crystal	symmetry	case	theory	remark	result
TiSi<sub>2</sub>(001) (Strukturbericht C54, clean surface)	-	C atom (bonded to O and Co, and to Si and Ti of the surface) of intact adsorbed CoCp(CO)2, coverage = 0.64/nm2	RPBE ΔSCF on r2SCAN+rVV10 geometries	its lab check passed, but had no case like this; the thin slab distorts; the surface is metastable, as it has a lower form; at best metastable, as a reacted form is lower; a bond of the surface opens	BE(C 1s) relative to the Fermi edge with single-line experimental calibration 285.10 eV
isolated neutral N–La atom pair	-	lowest electronic state found, relative to the separated-atom limit	scalar-relativistic r2SCAN	not checked against measurements	interatomic potential at 0.2 Å 7222.9 eV; interatomic potential at 0.25 Å 4440.9 eV; interatomic potential at 0.3 Å 2925.7 eV; interatomic potential at 0.35 Å 2034.4 eV; interatomic potential at 0.4 Å 1456.0 eV; interatomic potential at 0.45 Å 1055.4 eV
pristine (0001) facet of α-phase Al<sub>2</sub>O<sub>3</sub>	-	C atom (bonded to 2 F and C, and to O of the surface) of intact adsorbed hexafluorobutadiene, coverage = 0.73/nm2	r2SCAN on r2SCAN+rVV10 geometries	-	ground-state QTAIM charge of C 1.85 e; Bader atomic charge q(C) in the core-hole final state, hole charge counted 0.73 e; Bader electron gain ΔN of the adsorbate in response to core ionization (overestimates the transferred charge) 0.64
gas-phase dissociative ionization e⁻ + ZnH(OMe) → ZnH + OCH3⁺ (rearranged) + 2 e⁻	-	-	CCSD(T)//ωB97X-D3(BJ)	not checked against measurements	thermochemical reaction threshold ΔE(0 K) 11.03 eV
amorphous oxide with a metal composition of In:Ga:Zn = 4:1:1	-	Zn atom (neighbours O at 1.92, 1.93, 1.99 and 2.01 Å; nearest metal Zn at 2.94 Å), sample 1, generated by quenching, no defect introduced	LAK ΔSCF on r2SCAN geometries	not checked against measurements; a learned potential made the glass	ΔE<sub>B</sub>(Zn 2p) with respect to the pristine-film Zn average -0.20 eV
ligand-exchange pathway from BCl<sub>3</sub> + SiH<sub>3</sub>N(CH<sub>3</sub>)<sub>2</sub> to BCl<sub>2</sub>N(CH<sub>3</sub>)<sub>2</sub> + SiH<sub>3</sub>Cl in the gas phase	-	-	ωB97M-V//ωB97X-D3(BJ)	not checked against measurements	activation enthalpy at 298 K relative to the separated reactants on the singlet surface -29.5 kJ mol⁻¹
palladium silicide (Pd<sub>2</sub>Si)	P-62m, hexagonal	randomly distributed Si vacancies, concentration 17% on the silicon sublattice, 5.8 per 100 sites overall, frozen ions, orientationally averaged	PBEsol + Kubo-Greenwood	not checked against measurements; part may come from the host's own distortion; many defects may have changed form on relaxing; a cell changed shape, which a film might not allow	ρ<sub>res</sub> 72.2 uOhm cm; specific residual resistivity of the defects ρ<sub>0</sub>/c 12 μΩ cm per % of sites
gaseous RhCp(CO)(PMe3)⁺	-	doublet, cation of: carbonyl(cyclopentadienyl)(trimethylphosphine)rhodium	ωB97X-D3(BJ)	-	shortest Rh–C bond length (central atom to ligand) 1.911 Å; center-to-ligand d<sub>max</sub>(Rh–C) 2.264 Å; r(Rh-P) 2.289 Å; C–Rh–Cp bond angle 132 degrees; θ(C–Rh–P) 92 degrees; Cp(centroid)–Rh–P 130 degrees
L10 PdZn	P4/mmm, tetragonal	r2SCAN-optimized geometry	PBEsol + Boltzmann transport with a constant mean free path	the same calculation in r2SCAN missed its lab check; the mean Hall coefficient's sign depends on the scattering that is assumed; so anisotropic that a polycrystal's value can lie far from the mean	ordinary R<sub>H</sub> (B ∥ a, B → 0, 295 K) -0.404 ×10⁻¹⁰ m³/C; 295 K low-field ordinary Hall coefficient (B along c, electrons negative, holes positive) 0.732 ×10⁻¹⁰ m³/C; direction-averaged initial slope dρ_H/dB of the ordinary Hall resistivity at 295 K (negative if electron-like) -0.025 ×10⁻¹⁰ m³/C
α-cristobalite SiO<sub>2</sub> (101) with silanol number α<sub>OH</sub> = 4.9 nm⁻² (single silanols)	-	O atom (in a molecule with no bond to the surface; bonded to C and Si; accepting an H bond from O) of intact adsorbed SiMe3(OEt), coverage = 0.61/nm2	r2SCAN+rVV10	-	oxygen–carbon bond length 1.44 Å; oxygen–silicon bond length 1.68 Å; r(H···A) as hydrogen-bond acceptor from O–H 1.61 Å; height h above the top non-H atom of the adsorbate-free slab 1.7 Å
CH<sub>2</sub>NH<sub>2</sub>* → CH<sub>2</sub>NH* + H* on Rh(111)	-	-	rev-vdW-DF2	-	transition-state N–H bond length for the bond being broken 1.43 Å; rigid-slab imaginary frequency at the first-order saddle point, given as a positive number 1149 cm⁻¹; net Bader charge on the adsorbate in the activated complex -0.12 e; E<sub>ZPE</sub>(TS) − E<sub>ZPE</sub>(IS) -0.19 eV
TiN(111), with a full layer of O in the places of the next N	-	surface Ti atom (bonded to 6 N; 3.4 Å below the surface's top heavy atom; one of 12 alike)	PBEsol ΔSCF on r2SCAN+rVV10 geometries	its lab check passed, but had no case like this; an idealized termination	Ti 2p3/2 chemical shift referenced to the substrate's own Ti 2p3/2 line -0.07 eV
the reaction CH3CH2C* → CH3CHC* + H* on Si-terminated tetragonal MoSi2(112)	-	-	rev-vdW-DF2	not checked against measurements; the surface itself rearranges	energy change of the surface reaction, each species adsorbed on its own 0.12 eV
B20 RhSi	P213	(110) top surface, current along [001], single crystal with fully diffuse surfaces	r2SCAN + a Boltzmann size-effect model	not checked against measurements; its bulk resistivity comes from a calculation that missed its lab check; leaves out conduction by topological surface states	295 K resistivity of a 5 nm-thick film 137 uOhm cm; 295 K resistivity of a 10 nm-thick film 105 uOhm cm; 295 K resistivity of a 20 nm-thick film 85.8 uOhm cm
hexafluorobutadiene adsorbed on bare RuAl(110)	-	coverage 1.00 per nm², reacted: split into 3 × F (on Al and Ru) and C4F3 (on Al and Ru), 3 C-F bonds opened	rev-vdW-DF2	the same calculation in r2SCAN+rVV10 missed its lab check; other products may be lower	reactive adsorption energy E<sub>ads</sub> vs. gas-phase adsorbate (more negative = stronger binding) -5.56 eV
Cl-loss channel forming Hf(SiCl<sub>3</sub>)Cl<sub>2</sub>⁻ in DEA to gaseous Hf(SiCl<sub>3</sub>)Cl<sub>3</sub>	-	-	r2SCAN-D4//ωB97X-D3(BJ)	not checked against measurements	thermochemical reaction threshold ΔE(0 K) 3.32 eV